Simulation summary

* [Fe(C3H4N2)(OH)(H2O)4]2+ (solvent: water), octahedral, sextet, ligand bound by 1 ring N, protonated at ring N; ligand, in any protonation state: imidazole: B3LYP-D4/C-PCM with no outer waters length of the bond between Fe and the ring N of the ligand 2.065 angstrom, iron–hydroxide bond length 1.834 angstrom, shortest Fe–O_w bond distance 2.103 angstrom, largest Fe–O_w bond distance 2.167 angstrom
* [Fe(C3H4N2)(H2O)5]2+ (solvent: water), octahedral, quintet, ligand bound by 1 ring N, protonated at ring N; ligand, in any protonation state: pyrazole: B3LYP-D4/C-PCM with no outer waters length of the bond between Fe and the ring N of the ligand 2.111 angstrom, shortest Fe–O_w bond distance 2.150 angstrom, largest Fe–O_w bond distance 2.247 angstrom